Simulation summary

Ba2Pd2SeS3 [Ima2] was studied in MACE-MPA-0+D3(BJ) (machine-learned potential), where its energy of formation equals -1.27 eV/atom.
Within DFT-r2SCAN, Nb2GaC [R3m] is found to have an elastic constant C13 of 132.7 GPa, an elastic constant C33 of 309.6 GPa, an elastic constant C44 of 132.2 GPa, a Poisson's ratio (Hill average) of 0.247, a longitudinal speed of sound in a polycrystal of 6.686 km/s and a transverse speed of sound in a polycrystal of 3.873 km/s.